DFT results

Calculations on triclinic CoSb2O3I2 (space group P-1, #2) with HSE06 hybrid DFT yield a calculated 1L band gap of 3.18 eV.

Calculations on monoclinic PdPtTe4 (space group P2/m, #10) with HSE06 hybrid DFT yield a calculated 1L band gap of 0.47 eV.

With HSE06 hybrid DFT, we obtain for trigonal Pd2TeSe6 (space group P-31m, #162) a calculated 1L band gap of 0.69 eV.

Calculations on monoclinic BiScBr6 (space group C2, #5) with r²SCAN+rVV10 yield a calculated 1L band gap of 3.51 eV and a calculated monolayer bandgap with SOC of 2.82 eV.

With r²SCAN+rVV10, we obtain for orthorhombic WMoSe4 (space group Cmm2, #35) a calculated 1L band gap of 1.60 eV and a calculated monolayer bandgap with SOC of 1.42 eV.

Calculations on monoclinic Sb2AsSe2 (space group C2/m, #12) with HSE06 hybrid DFT yield a calculated 1L band gap of 1.22 eV.

Calculations on monoclinic MoO(OH) (space group P21/m, #11) with HSE06 hybrid DFT yield a calculated 1L band gap of 2.97 eV.

Calculations on Pb3MgBr8 (space group R-3m) with HSE06 hybrid DFT yield a calculated 1L band gap of 3.80 eV.

With r²SCAN+rVV10, we obtain for monoclinic Sb2OSe2 (space group C2/m, #12) a calculated 1L band gap of 1.79 eV, a calculated lowest single-layer direct bandgap of 1.89 eV and a calculated monolayer bandgap with SOC of 1.70 eV.

Calculations on monoclinic Ag2TeO3 (space group C2/m, #12) with HSE06 hybrid DFT yield a calculated 1L band gap of 3.21 eV.

With HSE06 hybrid DFT, we obtain for monoclinic SrNi2Te3O8Cl2 (space group P21/c, #14) a calculated 1L band gap of 4.49 eV.

With HSE06 hybrid DFT, we obtain for tetragonal RbAl(NH2)4 (space group P4/n, #85) a calculated 1L band gap of 4.23 eV.

Calculations on BiInSe3 (space group Cmc21) with HSE06 hybrid DFT yield a calculated 1L band gap of 1.69 eV.

Calculations on orthorhombic Hg(NH2)Cl (space group Pmma, #51) with HSE06 hybrid DFT yield a calculated 1L band gap of 3.62 eV.

With HSE06 hybrid DFT, we obtain for tetragonal SrV2F12 (space group P-4m2, #115) a calculated 1L band gap of 4.87 eV.

With r²SCAN+rVV10, we obtain for tetragonal HgI2 (space group P42/nmc, #137) a calculated 1L band gap of 2.26 eV and a calculated monolayer bandgap with SOC of 1.98 eV.

Calculations on rhombohedral Ba2SeBr2 (space group R-3m, #166) with HSE06 hybrid DFT yield a calculated 1L band gap of 4.16 eV.

With r²SCAN+U+rVV10, we obtain for triclinic Mn3(SeO3)4 (space group P-1, #2) a calculated 1L band gap of 1.07 eV and a calculated smallest vertical gap between same-spin bands of the free-standing layer of 1.09 eV.

With r²SCAN+rVV10, we obtain for monoclinic AgBiO2 (space group P21/m, #11) a calculated 1L band gap of 2.38 eV, a calculated lowest single-layer direct bandgap of 2.89 eV and a calculated monolayer bandgap with SOC of 2.19 eV.

Calculations on trigonal Mg2Al2Te2Se3 (space group P-3m1, #164) with HSE06 hybrid DFT yield a calculated 1L band gap of 2.81 eV.

With HSE06 hybrid DFT, we obtain for V2O5 (space group P21/c) a calculated 1L band gap of 4.00 eV.

Calculations on monoclinic PtSnF6 (space group C2/m, #12) with HSE06 hybrid DFT yield a calculated 1L band gap of 3.76 eV.

Calculations on BSe (space group R3m) with HSE06 hybrid DFT yield a calculated 1L band gap of 3.47 eV.

Calculations on orthorhombic GeO (space group Pmn21, #31) with HSE06 hybrid DFT yield a calculated 1L band gap of 3.83 eV.

Calculations on InF (space group P4/nmm) with HSE06 hybrid DFT yield a calculated 1L band gap of 2.86 eV.

Calculations on Bi2TeS2 (space group R-3m) with r²SCAN+rVV10 yield a calculated 1L band gap of 1.69 eV and a calculated monolayer bandgap with SOC of 0.45 eV.

With r²SCAN+rVV10, we obtain for BaSrMgRh (space group R3m) a calculated 1L band gap of 0.00 eV.

Calculations on rhombohedral Sr2Cu2Al (space group R-3m, #166) with r²SCAN+rVV10 yield a calculated 1L band gap of 0.00 eV.

With HSE06 hybrid DFT, we obtain for trigonal Nb3PoBr7 (space group P3m1, #156) a calculated 1L band gap of 1.53 eV.

With HSE06 hybrid DFT, we obtain for Zn2SiTe4 (space group P-42m) a calculated 1L band gap of 1.95 eV.

With r²SCAN+rVV10, we obtain for orthorhombic TaTe5 (space group Cmcm, #63) a calculated 1L band gap of 0.00 eV.

With HSE06 hybrid DFT, we obtain for triclinic CuC4NH3I (space group P-1, #2) a calculated 1L band gap of 1.70 eV.